| Formula | Space group | Theory | Remark | Highest optical phonon frequency at Γ [cm⁻¹] |
|---|---|---|---|---|
| AgBa2ReO6 | Fm-3m | DFT (PBEsol) | without LO-TO splitting | 813 |
| CoPdNi2N | P4/mmm | MACE-MPA-0 (machine-learned potential) | without LO-TO splitting | 469 |